DFT results

Formula; Space group; Method; Result
AuAg; #141; WC; "density of electronic states g(E) within roughly 0.2 eV on either side of the Fermi level 0.284 states/eV per atom; average Fermi velocity 11.62 10⁵ m/s"
NiCo2SiGe; #187; r²SCAN; volume 12.0 Å^3/atom